DFT results

Compound & Case & Method & Remark & Result \\
\hline
methylated amorphous SiO₂ with 2.8 Si-CH₃/nm² and 1.4 OH/nm² (model of SiOCH) & reaction O-H* + HfCl4 → O-HfCl3* + HCl at a full inhibitor layer of bis(dimethylamino)dimethylsilane (bound by SiMe2(NMe2)2 + H* → SiC4H12N* + C2H7N; 0.7 per nm²), 1.45 nm² cell, gas at 10 Pa & transition-state theory on rev-vdW-DF2//r2SCAN+rVV10 & not checked against measurements; one patch of a glass that a learned potential made; the slab may have a lower form; with estimated vibrations & Arrhenius activation energy at 250 °C, relative to the adsorbed state 0.57 eV; log10 of the first-order rate constant for reaction of the adsorbed species, in s⁻¹, at 250 °C 7.1; log10 of the reverse rate constant in s⁻¹ at 250 °C 9.4; k_B T² d ln k_des/dT for the gaseous product at 250 °C 0.22 eV; log10 of the first-order rate constant for desorption of the gaseous product in s⁻¹ at 250 °C 11.8; log10 of the probability of reaction per gas-surface collision at 250 °C -6.4 \\
clean (0001) surface of ruthenium & reaction AlMe2(OiPr) → AlMe(OiPr)* + Me* (AlMe2(OiPr) = isopropoxodimethylaluminium) at a full inhibitor layer of bis(dimethylamino)dimethylsilane (bound by SiMe2(NMe2)2 → SiC6H17N2* + ½ H2; 1.9 per nm²), 1.57 nm² cell, gas at 10 Pa & transition-state theory on rev-vdW-DF2//r2SCAN+rVV10 & not checked against measurements; from a constrained structure, not a true saddle; the inhibitors move aside, over an unknown barrier; the top may be a constrained point on the way into the layer; with estimated vibrations & Arrhenius activation energy at 250 °C, relative to the adsorbed state 0.80 eV; log10 of the first-order rate constant for reaction of the adsorbed species, in s⁻¹, at 250 °C 5.4; log10 of the reverse rate constant in s⁻¹ at 250 °C 7.4; log10 of the forward rate per site in s⁻¹ at 250 °C, ignoring the reverse reaction 0.0 \\
bare Cu(111) & reaction Ru(EtCp)2 → C14H17Ru* + H* (by C-H scission; Ru(EtCp)2 = bis(ethylcyclopentadienyl)ruthenium) at a full inhibitor layer of methanethiol (bound by MeSH → CH3S* + ½ H2; 6.1 per nm²), less one molecule per cell,, 1.48 nm² cell, gas at 10 Pa & transition-state theory on optB88-vdW//r2SCAN+rVV10 & not checked against measurements; an unconfirmed saddle; the inhibitors move aside, over an unknown barrier; with estimated vibrations & Arrhenius activation energy at 250 °C, relative to the adsorbed state 1.90 eV; log10 of the first-order rate constant for reaction of the adsorbed species, in s⁻¹, at 250 °C -4.4; log10 of the reverse rate constant in s⁻¹ at 250 °C 6.7; log10 of the probability of reaction per gas-surface collision at 250 °C -14.2 \\
a-HfO₂ slab with 6.7 surface OH per nm² & reaction OH* + BuNH2 → C4H10N* + H2O (BuNH2 = butylamine), 1.19 nm² cell, gas at 10 Pa & transition-state theory on ωB97M-V//r2SCAN+rVV10 & r2SCAN+rVV10 missed its lab check on sticking probabilities; one patch of a glass that a learned potential made & Arrhenius activation energy at 250 °C, relative to the adsorbed state 1.32 eV; log10 of the first-order rate constant for reaction of the adsorbed species, in s⁻¹, at 250 °C 0.1; log10 of the reverse rate constant in s⁻¹ at 250 °C 11.5; log10 of the probability of reaction per gas-surface collision at 250 °C -5.5 \\